Ge4Se3S (space group P-1), substitutional B on the S site (BS), an ordered alloy by DFT-HSE06 → highest stable charge 1 e, lowest stable charge -3 e